Simulation summary

Calculations on Ba4Mo9S22 (Cm) with r2SCAN+rVV10 yield a magnetic moment per atom of 0.00 μB/atom.
Calculations on KNaMn2P2 (P4/nmm) with DFT (r2SCAN) yield a magnetic moment per atom of 0.00 μB/atom.